Compound  Symmetry  Functional  Remark  Alloy formation enthalpy from the Cm parent compounds Pt2Se3Te and Pt2S3Te [meV/atom]
Pt4SeS5Te2  P1  optB88-vdW  doubtful: it includes the strain energy of another functional's geometry  5.854